Simulation summary

Task: estimate the DFT (LDA) result for a thin (10-10)-oriented layer of TiPdIn (thickness ~8 Å, Ga replacing the outermost In atoms).
Answer: work function 5.13 eV

Q: What does hybrid DFT (HSE06) give for a thin (001)-oriented layer of TaRh (approximately 11 Å in thickness, {0001}-oriented in the parent hexagonal frame, copper in place of the outermost rhodium)?
A: The work function is 4.49 eV.

Q: What does rev-vdW-DF2 give for the TaIr3 (0001) surface (R-3m, no. 166) (4.5 Å thick layer)?
A: The work function is 5.09 eV.

Q: What does r2SCAN+rVV10 give for the CoS2Cl2 (001) surface (C2/m, no. 12) (7.0 Å thick layer) (remark: doubtful: a missing or small moment may come from starting with too little spin, or none)?
A: The work function is 6.07 eV.

Task: estimate the hybrid DFT (HSE06) result for the Pt2CuZn (100) surface (I4/mmm, no. 139) (5.9 Å thick layer).
Answer: work function 4.98 eV

Task: estimate the DFT (PBEsol) result for a thin (010)-oriented layer of RuPdO4 (~10 Å thick ({110} of the parent tetragonal lattice), outermost O replaced by C).
Answer: work function 5.69 eV

Task: estimate the DFT (LDA) result for a thin (110)-oriented layer of V4WRu (thickness ~8 Å, Fe replacing the outermost Ru atoms).
Answer: work function 4.45 eV

Q: What does DFT (PBEsol) give for the Sr6GeN2 (010) surface (C2/m, no. 12) (5.3 Å thick layer)?
A: The work function is 2.49 eV.

Q: What does DFT (LDA) give for a thin (001)-oriented layer of Cr3Co (roughly 8 Å in thickness, corresponding to a {110} face of the cubic parent) (remark: doubtful)?
A: The work function is 4.89 eV.

Q: What does optB88-vdW give for the (100) surface of MoCo3 (Pmmn) (6.0 Å film)?
A: The work function is 4.88 eV.

Task: estimate the MS1 result for a neutral Se antisite on the Sb site (Se_Sb) in a sheet of Bi4Sb2SeTe8 (30-atom supercell) (remark: doubtful).
Answer: work function 4.99 eV

Task: estimate the DFT (LDA) result for a sheet of TaWMo3S10 (Cm) (1 layer).
Answer: work function 6.08 eV

Task: estimate the DFT (PBEsol) result for the Hf3WC4 (010) surface (C2/m, no. 12) (8.0 Å thick layer).
Answer: work function 3.59 eV

Q: What does DFT (PBEsol) give for the Ti8Ta (110) surface (I4/mmm, no. 139) (12.2 Å thick layer)?
A: The work function is 4.26 eV.

Q: What does DFT (LDA) give for the In2AlAs3 (10-10) surface (P-3m1, no. 164) (10.2 Å thick layer)?
A: The work function is 4.49 eV.

Task: estimate the DFT (r2SCAN) result for the RuRhCo (110) surface (I4mm, no. 107) (9.3 Å thick layer) (remark: doubtful).
Answer: work function 4.78 eV

Q: What does DFT (r2SCAN) give for the LiVSi2O6 pyroxene (001) surface (7.4 Å thick layer)?
A: The work function is 5.22 eV.

Q: What does rev-vdW-DF2 give for the WTiSi2C4 (11-20) surface (P3m1, no. 156) (4.7 Å thick layer)?
A: The work function is 4.62 eV.

Task: estimate the WC result for the (11-20) surface of CuCrS2 (copper chromium disulfide) (R3m, no. 160) (5.2 Å thick layer).
Answer: work function 4.96 eV

Q: What does vdW-DF3-opt2 give for the Si4C (11-20) surface (R-3m, no. 166) (7.0 Å thick layer)?
A: The work function is 4.69 eV.

Task: estimate the DFT (r2SCAN) result for the V4WIr5 (110) surface (P4/mmm, no. 123) (3.9 Å thick layer).
Answer: work function 4.70 eV

Task: estimate the DFT (PBEsol) result for the (100) surface of YOs2Si2 (I4/mmm) (6.2 Å film).
Answer: work function 4.49 eV

Q: What does DFT (r2SCAN) give for the VNi6Ge6 (10-11) surface (P6/mmm, no. 191) (3.8 Å thick layer)?
A: The work function is 4.63 eV.

Task: estimate the BEEF-vdW result for the (001) surface of CoNi2Se4 (C2/m) (10.6 Å film).
Answer: work function 5.44 eV

Q: What does DFT (LDA) give for a sheet of Ta2ReS5Se (Cm) (1 layer) (remark: doubtful)?
A: The work function is 6.10 eV.

Q: What does DFT (r2SCAN) give for the (11-20) surface of PtPdNi2 (R-3m) (6.6 Å film)?
A: The work function is 4.70 eV.

Task: estimate the DFT (PBEsol) result for the (100) surface of TaZn8 (I4/mmm) (16.3 Å film).
Answer: work function 4.30 eV

Task: estimate the r2SCAN+SOC result for the Au2SnBi (100) surface (Pmmn, no. 59) (4.4 Å thick layer).
Answer: work function 4.23 eV

Task: estimate the HISS result for the (001) surface of TiPd4Ni3Ge4 (P-42m) (6.4 Å film) (remark: doubtful).
Answer: work function 4.69 eV

Q: What does DFT (r2SCAN) give for the Sc4Te4Se (110) surface (C2/m, no. 12) (3.8 Å thick layer)?
A: The work function is 4.03 eV.

Task: estimate the DFT (r2SCAN) result for the Nb4Mo (110) surface (I4/m, no. 87) (5.1 Å thick layer).
Answer: work function 3.90 eV

Task: estimate the DFT (LDA) result for the Mg2LaSnGe (100) surface (I4mm, no. 107) (6.6 Å thick layer).
Answer: work function 3.91 eV